Calculated properties

ordered W₀.₅Mo₀.₅O₃, atomically thin sheet, isotropic in-plane strain of +1.6% / PET-MAD-S 1.6 (machine-learned potential) / elastic strain energy: 7.777 meV atom⁻¹ / avg. in-plane σ2D (tension > 0): 4.382 N/m
lanthanum scandate (P3m1, No. 156) / PBEsol / harmonic mean of the directional hole effective masses: 1.968 m_e / elastic constant C11: 204.6 GPa / elastic constant C12: 155.2 GPa / elastic constant C13: 83.10 GPa / elastic constant C33: 144.2 GPa
ordered Zr₀.₇₅Ti₀.₂₅O₂ (Amm2, No. 38) / r2SCAN (remark: doubtful: it includes the strain energy of another functional's geometry) / formation enthalpy: -3.61 eV/atom
elpasolite Cs2LiYCl6 (Fm-3m), -0.8% uniaxial strain along [001] / PBE / elastic strain energy: 0.113 meV atom⁻¹ / uniaxial normal stress (compression negative): -0.124 GPa
ordered AlSe₀.₅S₀.₅ (P6̄m2, No. 187) / PBE+D4 / energy relative to the P3̄m1 ordering: 0.080 meV atom⁻¹
Ba₄SnZr₅O₁₅ (Cmmm, No. 65) / PBE / ρ: 6.043 g/cm3 / mean NN distance: 2.278 Å / lattice parameter a: 5.964 Å / lattice parameter b: 29.80 Å / unit-cell edge length c: 4.219 Å / mean distance d_avg of the 12 nearest atoms from the Sn site: 2.976 Å
YScGa₂N₄ (Cm, No. 8) / r2SCAN / effective mass of electrons: 0.20 m_e
NiHI (P63/mmc), -1.5% uniaxial strain along [0001] / PBE / V/N: 17.9 Å³/atom